Crystal & Symmetry & System & Method & Remark & Result \\
\hline
theta-Al2O3 & C2/m & F on O's site next to N on O's site, in its lowest form at each charge & r²SCAN & not checked against measurements & lowest principal value of the elastic dipole (positive if it expands the crystal) (charge -2, Fermi level at the valence band top) 8.7 eV; middle principal value of the elastic dipole (positive if it expands the crystal) (charge -2, Fermi level at the valence band top) 13.0 eV; highest principal value of the elastic dipole (positive if it expands the crystal) (charge -2, Fermi level at the valence band top) 15.1 eV \\
HfO2 & Pca21 & Mg on Hf's site next to N on O's site, in its lowest form at each charge & DD-r²SCAN & not checked against measurements & lowest principal value of the elastic dipole (positive if it expands the crystal) (charge +3, Fermi level at the valence band top) 3.2 eV; middle principal value of the elastic dipole (positive if it expands the crystal) (charge +3, Fermi level at the valence band top) 6.7 eV; highest principal value of the elastic dipole (positive if it expands the crystal) (charge +3, Fermi level at the valence band top) 19.0 eV \\
α-quartz silica & - & zinc interstitial defect (Zn_i), in the lowest form on its migration path & r²SCAN & not checked against measurements & lowest principal value of the elastic dipole (positive if it expands the crystal) (charge +2, Fermi level at the valence band top) -0.7 eV; middle principal value of the elastic dipole (positive if it expands the crystal) (charge +2, Fermi level at the valence band top) 0.3 eV; highest principal value of the elastic dipole (positive if it expands the crystal) (charge +2, Fermi level at the valence band top) 3.3 eV \\
4H-silicon carbide & P6_3mc & boron–oxygen defect pair (BSi–OC), in its lowest form at each charge & r²SCAN & not checked against measurements & lowest principal value of the elastic dipole (positive if it expands the crystal) (charge 0) -14.7 eV; middle principal value of the elastic dipole (positive if it expands the crystal) (charge 0) -12.9 eV; highest principal value of the elastic dipole (positive if it expands the crystal) (charge 0) 4.2 eV \\
wurtzite GaN & P63mc & interstitial Li, in its lowest form at each charge & DD-r²SCAN & not checked against measurements & lowest principal value of the elastic dipole (positive if it expands the crystal) (charge +1, Fermi level at the valence band top) 4.0 eV; middle principal value of the elastic dipole (positive if it expands the crystal) (charge +1, Fermi level at the valence band top) 7.4 eV; highest principal value of the elastic dipole (positive if it expands the crystal) (charge +1, Fermi level at the valence band top) 7.4 eV \\
monoclinic zirconia & - & aluminum–fluorine defect pair (AlZr–FO), in its lowest form at each charge & DD-r²SCAN & not checked against measurements & lowest principal value of the elastic dipole (positive if it expands the crystal) (charge 0) -11.8 eV; middle principal value of the elastic dipole (positive if it expands the crystal) (charge 0) -5.6 eV; highest principal value of the elastic dipole (positive if it expands the crystal) (charge 0) 0.8 eV \\
diamond cubic silicon & Fd-3m & germanium–nitrogen defect pair (GeSi–NSi), in its lowest form at each charge & HSE06 & - & lowest principal value of the elastic dipole (positive if it expands the crystal) (charge 0) -16.0 eV; middle principal value of the elastic dipole (positive if it expands the crystal) (charge 0) -16.0 eV; highest principal value of the elastic dipole (positive if it expands the crystal) (charge 0) 0.2 eV \\
c-indium oxide & - & oxygen–oxygen defect pair (O_i–O_i), in its lowest form at each charge & r²SCAN & not checked against measurements & lowest principal value of the elastic dipole (positive if it expands the crystal) (charge 0) 12.0 eV; middle principal value of the elastic dipole (positive if it expands the crystal) (charge 0) 17.9 eV; highest principal value of the elastic dipole (positive if it expands the crystal) (charge 0) 21.5 eV \\
w-aluminum nitride & - & tantalum substitutional on aluminum (TaAl), in its lowest form at each charge & r²SCAN & not checked against measurements & lowest principal value of the elastic dipole (positive if it expands the crystal) (charge +1, Fermi level at the valence band top) 6.2 eV; middle principal value of the elastic dipole (positive if it expands the crystal) (charge +1, Fermi level at the valence band top) 9.3 eV; highest principal value of the elastic dipole (positive if it expands the crystal) (charge +1, Fermi level at the valence band top) 9.7 eV \\